Computed values

| Formula | Space group | Theory | Result |
|---|---|---|---|
| ZrSnO4 | C2/c | r2SCAN shifted to the HSE06 gap | refractive index along the b axis at 589 nm 2.08; n(589 nm) at 29° from c 2.11; real part of the refractive index at 589 nm with the electric field 13° off the a axis 2.17 |
| Th2TiN4 | Cmce | r2SCAN shifted to the HSE06 gap | a-axis refractive index at 589 nm 3.38; refractive index along the b axis at 589 nm 3.29; real part of the refractive index for E ∥ c at 589 nm 3.39 |
| SiSe2 | P2_1/c | r2SCAN+rVV10 shifted to the HSE06 gap | real part of the refractive index at 589 nm with the electric field 9° off the a axis 2.38; refractive index along the b axis at 589 nm 2.54; refractive index (589 nm, nearly ⊥ ab plane) 2.59 |
| CsLiCdBr4 | P2_1/m | r2SCAN+rVV10 shifted to the HSE06 gap | n(589 nm) at 21° from c 1.80; refractive index along the b axis at 589 nm 1.81; real part of the refractive index at 589 nm with the electric field 35° off the a axis 1.87 |